TiVO3 in R-3, rhombohedral | RPBE (remark: not the ground state) | net magnetic moment μ: 0.28 μB per atom